Relaxed structures from a DFT study of the reaction TiCpCl3* + H* → TiCl3* + CpH* on Al-terminated γ-TiAl(110) precovered with 6.6 H per nm²

They can include metastable forms and reference structures, such as a clean host or a free molecule. Learned potentials proposed many of the starting structures, and made any amorphous part.

A slab (Al48H9Ti36), relaxed in rev-vdW-DF2 with the first 48 atoms held:
93
Lattice="12.1905 0 0 -4.0635 11.2331 0 0 0 27.5" pbc="T T F"
Al 0 1.404 6
Al 4.064 1.404 6
Al 8.127 1.404 6
Al 0 4.212 6
Al 4.064 4.212 6
Al 8.127 4.212 6
Al 0 7.021 6
Al 4.064 7.021 6
Al 8.127 7.021 6
Al 0 9.829 6
Al 4.064 9.829 6
Al 8.127 9.829 6
Ti 2.032 0 7.404
Ti 6.095 0 7.404
Ti 10.159 0 7.404
Ti 2.032 2.808 7.404
Ti 6.095 2.808 7.404
Ti 10.159 2.808 7.404
Ti -2.032 5.617 7.404
Ti 2.032 5.617 7.404
Ti 6.095 5.617 7.404
Ti -2.032 8.425 7.404
Ti 2.032 8.425 7.404
Ti 6.095 8.425 7.404
Al 0 1.404 8.808
Al 4.064 1.404 8.808
Al 8.127 1.404 8.808
Al 0 4.212 8.808
Al 4.064 4.212 8.808
Al 8.127 4.212 8.808
Al 0 7.021 8.808
Al 4.064 7.021 8.808
Al 8.127 7.021 8.808
Al 0 9.829 8.808
Al 4.064 9.829 8.808
Al 8.127 9.829 8.808
Ti 2.032 0 10.212
Ti 6.095 0 10.212
Ti 10.159 0 10.212
Ti 2.032 2.808 10.212
Ti 6.095 2.808 10.212
Ti 10.159 2.808 10.212
Ti -2.032 5.617 10.212
Ti 2.032 5.617 10.212
Ti 6.095 5.617 10.212
Ti -2.032 8.425 10.212
Ti 2.032 8.425 10.212
Ti 6.095 8.425 10.212
Al -0.008 1.375 11.649
Al 4.095 1.411 11.598
Al 8.105 1.427 11.602
Al -0.009 4.169 11.618
Al 4.062 4.214 11.6
Al 8.131 4.253 11.618
Al 0.021 6.998 11.6
Al 4.033 7.012 11.601
Al 8.135 7.05 11.648
Al 0.028 9.826 11.596
Al 4.033 9.831 11.597
Al 8.126 9.829 11.661
Ti 6.101 0.032 12.999
Ti 6.113 2.907 13.043
Ti 2.019 5.519 13.039
Ti 2.02 8.393 13
Ti 2.101 2.743 13.054
Ti 10.093 2.801 13.085
Ti -1.949 5.621 13.082
Ti 6.05 5.681 13.058
Ti -1.894 8.426 13.096
Ti 5.963 8.448 13.091
Ti -1.904 11.207 13.086
Ti 5.953 11.231 13.099
Al -0.003 1.326 14.296
Al 0.002 4.094 14.33
H 1.931 4.131 14.336
Al 4.036 4.214 14.342
H 5.921 4.285 14.335
Al 8.084 4.328 14.335
Al 8.128 7.101 14.296
Al 8.124 9.83 14.297
H 2.417 1.38 14.36
Al 4.259 1.43 14.373
H 9.743 1.416 14.372
Al 7.918 1.456 14.389
H 9.973 4.223 14.362
H -1.636 7.011 14.373
Al 0.197 6.967 14.386
Al 3.854 6.992 14.376
H 5.685 7.039 14.36
H -1.584 9.823 14.377
Al 0.239 9.827 14.387
Al 3.816 9.83 14.389
H 5.643 9.835 14.379
